formula & symmetry & method & density [g/cc] & cohesive energy (E_coh) [eV/atom] & density of states at the Fermi level [per eV per atom] \\
\hline
Zr3TeSe3 & P63/m & r²SCAN & 5.56 & 5.21 & 0.345 \\